DFT results

Formula  Symmetry  Theory  Shear modulus μ [GPa]  Young's modulus [GPa]
K2CuVSe2S2  P-1  r2SCAN  11  29
Al5 Cu1 Ti2  P4/mmm  PBEsol  86  209
B2 N2 Sc1 Ti2  P6_3/mmc  r2SCAN  211  496
As6 C1 Tm8  Fm-3m  r2SCAN  57  140
LiBrO3  Pnma  r2SCAN  28  69
Y3Zn2Al2Si4As  R3m  r2SCAN  49  123
Al2 S4 V1  P-3m1  r2SCAN+rVV10  24  60
Al5 Nb1  R-3c  r2SCAN  90  215
Ge7 Li17 Mg5 Pd7 Te4  R3m  r2SCAN+rVV10  29  74
Cu5 Li2 S5  C2  r2SCAN  35  92
Co1 Fe3 O16 P4  Pm  r2SCAN+U  53  124
Rh3IrP4Te4  R3  r2SCAN  99  242